Formula, Case, Functional, Remark, Result
Si(100)-(2×1):F with one F on each dimer atom, "etch step (*Ge)2(*SiF)SiF + F(g) → Si-F-Si, with the radical bridging the two atoms whose bond has parted (F• breaking the Si-Si dimer bond; Ge in place of two of the site's Si neighbours), lateral cell area of 1.18 nm²", r²SCAN+rVV10, its electronic state is in doubt, "r(Si–F) for the newly formed bond, product 1.80 angstrom"
a-SiO2 surface with OH coverage of 4.1 nm⁻², "etch step (*O)3SiF + HF(g) + MeOH(g) → (*O)2SiF2 + *OH + CH3OH(g) (HF breaking the Si-O back bond, with MeOH as the proton's relay), Si center, neighbors before reaction F (1.58 Å), O (1.60 Å), O (1.61 Å) and O (1.63 Å), scission of the 1.63 Å bond, 1.45 nm² cell", r²SCAN+rVV10, "one patch of a glass that a learned potential made; one site of one small amorphous model; the reference surface relaxed to a lower form; the surface is metastable, as it has a lower form", length of the new silicon–fluorine bond in the reaction product 1.58 angstrom; length of the new oxygen–hydrogen bond in the reaction product 0.97 angstrom